* PdSi (Pnma), 0.2 at.% excess Si: r²SCAN + dilute-defect thermodynamics (remark: this method missed its lab check on diffusion in compounds; a lower path may exist) Q_eff (Pd vacancy, ∥ c, 300 °C), formation plus migration 2.38 eV, effective activation energy for diffusion along c via the Pd antisite-vacancy pair at 300 °C (formation + migration) 5.93 eV, effective activation energy for diffusion along c via the Si antisite-vacancy pair at 300 °C (formation + migration) 2.07 eV, total effective activation energy along c for diffusion by vacancy pairs (divacancies) at 300 °C, formation plus migration 2.43 eV